Simulation summary

Q: What does PBEsol on HSE06 geometries give for P_Si in quartz (SiO2) in P3221 (q = 0, S = 1/2, approximately C2 symmetry) (remark: this charge is never the stable one)?
A: The net spin on all the O atoms is 0.48 electrons, the net spin on all the P atoms is 0.50 electrons and the net spin on all the Si atoms is 0.02 electrons.